Simulation summary

Crystal; Case; Theory; Length of the new Ga-N bond in the product [Å]
OH-terminated β-Ga2O3(010) with 5.8 terminal OH/nm² plus 5.8 bridging OH/nm²; reaction OH* + N2H4 → NHNH2* + H2O (surface group's replacement), 1.37 nm² surface cell; r²SCAN+rVV10; 1.89